Crystal  System  Method  Distance from Zn to O (the 3 nearest O) [Å]  Stretching force constant between Zn and O (the 3 nearest O) [eV/Å²]  Distance from Zn to Mg (the nearest Mg) [Å]  Stretching force constant between Zn and Mg (the nearest Mg) [eV/Å²]
B1 magnesium oxide  Zn interstitial defect, charge state q = 0  r2SCAN  1.99  7.5  2.11  15.0